Calculated properties

Within DFT-r2SCAN, the (001) facet of PtBiSe in P2₁3, #198 (9.7 Å thick film) is found to have a calculated band gap of 0.00 eV. In the lab, bulk PtBiSe (pyrite type) shows a band gap of 0 eV (a metal, no gap).
Within DFT (LDA), a neutral cobalt vacancy (VCo) (site 2 of 3) in Co₅CuAl₆ in Cmmm, #65 (supercell of 36 atoms) is found to have a density of states within about 0.4 eV of the Fermi level of 0.529 states/eV per atom, a net spin moment of the cell of 0.002 μB and a largest spin moment on one atom of 0.001 μB.